Calculated properties

Q: What does HSE06 hybrid DFT give for In on Si's site next to interstitial Cr in diamond cubic Si (Fd-3m) (charge 0, spin 5/2, about C3v symmetry, nucleus: Cr with 9 Si at 2.50 to 2.81 Å and 1 In at 2.64 Å, part of the defect and with the most spin) (remark: transition-metal guests' couplings missed their lab check; the orbital term is left out, and may be large)?
A: The weakest principal component of the chromium-53 hyperfine interaction is 17.0 MHz, the second-strongest principal component of the chromium-53 hyperfine interaction is 17.8 MHz, the ⁵³Cr A-tensor principal component of largest magnitude is 17.8 MHz and the core-electron part of the ⁵³Cr isotropic HFCC is 42.9 MHz.